Simulation summary

At the r2SCAN+rVV10 level, single Na atom on freestanding monolayer h-BN with one N vacancy (remark: this method missed its lab check) shows a binding energy (at its deepest site, against the free atom, positive if bound) of 0.98 eV, an energy relative to the free atom (at the transition state for passing through) of 3.67 eV, an energy relative to bulk Na (at its deepest site) of 0.16 eV, an energy relative to bulk Na (at the transition state for passing through) of 4.80 eV, an energy relative to an adatom on the pristine sheet (at its deepest site) of -0.84 eV and an energy relative to an adatom on the pristine sheet (at the transition state for passing through) of 3.81 eV.
At the ωB97M-V/C-PCM//B3LYP-D4 level, HF/H$_3$O⁺-mediated cleavage of the Ta–N bond in aqueous solution (oxidised tantalum nitride surface modelled as a TaO(OH)$_2$-NHTaO(OH)$_2$ cluster) (3 additional explicit water molecules, 1 M preassociated etchant, incoming ligand binds to the metal first) (remark: this method missed its lab check; the change with temperature is unreliable; the metal has fewer neighbors than in many solids, so may react far more easily than its film; the metal may hold too few waters; ωB97M-V's barriers on metals are below measured ones; forms with a further bridge, which can be much lower, were left out) shows a log10 of the Eyring rate per bond in s⁻¹ (80 °C, 1 mol/L of preassociated etchant) of 3.4.